Al4ZrSiO10 (Amm2) was studied in DFT-PBEsol (remark: doubtful), where its electron effective mass m* equals 2.58 m_e. pyrite-type GeN2 was studied in DFT-HSE06, where its calculated max. energy gap near E_F equals 3.948 eV and its calculated occupied-unoccupied gap equals 3.948 eV. A neutral Pd vacancy defect (10-fold site) in Sn2Pd6P (P31m) (27-atom host supercell) was studied in DFT-HSE06, where its density of states within about 0.4 eV of the Fermi energy equals 0.229 states/eV per atom. Y6AsN2S2 (C2/m) was studied in SevenNet-0 (machine-learned potential), where its lowest zone-centre optic mode frequency (negative when imaginary) equals 76.08 1/cm. A (110) surface slab of Mg3CaSr2 (thickness ≈ 9 Å, indices referred to the ordered cell, Na substituted for the outermost Ca) was studied in EV93, where its calculated band gap equals 0.0 eV. The (10-10) surface of wurtzite BP (film thickness 13.8 Å) was studied in DFT-PBEsol, where its E_surf equals 1.7 J m⁻². The (10-11) surface of Ni2PdCo2 (R-3m) (film thickness 4.4 Å) was studied in EAM (force field), where its E_surf equals 1.9 J m⁻². SnGeTe2 (R3m) was studied in HSE12s, where its calculated band gap equals 0.2 eV.